## rhombohedral HfLi3CuZn [R3m, no. 160]
PBEsol results
bulk modulus: 62 GPa